Calculated properties

Calculations on melilite-type Ba₂ZnGe₂O₇ (temperature: 1000, phases: crystal) with DFT-r2SCAN yield a crystal volume V at T = 1000 K from ab initio MD of 16.74 A^3/atom.